| Crystal | Space group | Method | Remark | Electron effective mass m* [m0] |
|---|---|---|---|---|
| Pb2SnTi3O9 | P4/mmm | DFT (PBE) | doubtful | 0.66 |